DFT results

Within GGA-PBEsol, Si diffusion along the Σ19 (116)[1-10] symmetric tilt grain boundary in bcc Mo (remark: the same calculation in r2SCAN missed its lab check) is found to have a segregation energy from its most stable site in bulk Mo (negative if bound) of -1.51 eV.
Ti diffusion along the coincidence interface of Mo(110) with Ti-terminated TiN(111) (14:13 supercell match, relative rotation 0.8°, with the strain (0.2% and -2.7%) applied to TiN) was studied in GGA-PBEsol (remark: the same calculation in r2SCAN missed its lab check; an idealized interface), where its segregation energy from its most stable site in bulk Mo (negative if bound) equals 0.14 eV.